Calculated properties

Formula, System, Theory, Remark, Result
isolated Ta atom on substrate-free 1H-MoSe2 single layer with two side-by-side through-thickness Se divacancies, -, HSE06+rVV10 on r2SCAN+rVV10 geometries, "not checked against measurements; leaving the opening costs more; at its deepest site the atom has taken the place of one Mo, which it pushed off", penetration barrier through the sheet from the most stable site 0.89 eV
bare (111) surface of cubic bixbyite In2O3, "etch step SOCl2(g) → Cl (on 2 In) + SOCl (on 1 In and 1 O), with the surface's In-O parted (SOCl2 breaking its S-Cl bond), cell area 1.78 nm²", r2SCAN+rVV10, -, "ZPE(TS) − ZPE(adsorbed reactant) -0.02 eV; ZPE correction to ETS (referenced to the separated reactants) 0.00 eV; zero-point energy term in the adsorption energy of the pre-reaction complex 0.02 eV; ΔZPE of reaction, from isolated reactants to product 0.04 eV"